Simulation summary

* Zr2TiGeO8 (Pmmm, orthorhombic): DFT (PBE) atomic volume 11.7 Å^3/atom